Task: estimate the r2SCAN meta-GGA result for HfCuGa (space group P-6m2).
Answer: DOS within ~0.4 eV of E<sub>F</sub> 0.340 states/eV per atom and maximum zone-centre phonon frequency ω<sub>max</sub> of the modelled cell 255.7 1/cm

Q: What does DFT (PBEsol) give for SrRuIrSe<sub>6</sub> (space group P312)?
A: The a is 6.867 Å, the unit cell dimension c is 4.970 Å, the crystal density is 6.994 g/cc and the average nearest-neighbor distance is 2.537 Å.

Q: What does PET-OMAD-S (machine-learned potential) give for Ca<sub>2</sub>Zn<sub>3</sub>Al (space group Cm)?
A: The B<sub>0</sub> is 49 GPa.

Q: What does HSE06 hybrid DFT give for Hf<sub>2</sub>IrCo<sub>3</sub> (space group R-3m) (remark: doubtful: the cells may be in different spin or electronic states, so their differences needn't come from the stated change; without LO-TO splitting)?
A: The highest phonon wavenumber at q = 0 (without LO–TO splitting) is 349 1/cm.

Task: estimate the r²SCAN+D3(BJ)-ATM result for Rb<sub>2</sub>LaScS<sub>4</sub> (space group P2/m).
Answer: formation energy per atom -2.13 eV per atom

Task: estimate the PET-OMat-S (machine-learned potential) result for Ta<sub>2</sub>VCo<sub>3</sub> (space group R-3m).
Answer: cell volume per atom 13.2 Å³ per atom

Task: estimate the r2SCAN meta-GGA result for GeHfO<sub>3</sub> (space group R3m).
Answer: crystal density 7.061 g/cc, average nearest-neighbor distance 1.977 Å, a 5.780 Å, unit cell dimension c 7.294 Å and mean bond length between the Ge site and its 6 nearest neighbours 2.503 Å

Q: What does r2SCAN meta-GGA give for In<sub>5</sub>N<sub>2</sub>P<sub>2</sub>As (space group R3m) (biaxially strained by +0.8% in the (0001) plane)?
A: The a is 3.964 Å, the unit cell dimension c is 48.83 Å, the crystal density is 5.539 g/cc, the average nearest-neighbor distance is 2.345 Å, the d<sub>min</sub>(P–first shell) is 2.490 Å and the distance from phosphorus to the furthest atom in its first coordination sphere is 2.547 Å.